RuF5 adsorbed on Ru(0001) precovered with 13.8 Al per nm², 1.02 nm² cell; rev-vdW-DF2 (remark: an adsorbed state may be short-lived; it may split as it lands); nearest surface Al distance from adsorbate Ru: 2.60 Å; nearest surface Al distance from adsorbate F: 1.76 Å; maximum Ru-F bond length within the adsorbate: 2.17 Å